Calculated properties

When TlTbS2 (R-3m, rhombohedral) is calculated with GW (G0W0 from r²SCAN) (remark: 4f levels left out), the calculated bandgap is 2.63 eV.
We ran HSE06 on KYP2Se6 (P212121, orthorhombic) and found that its calculated bandgap is 2.81 eV.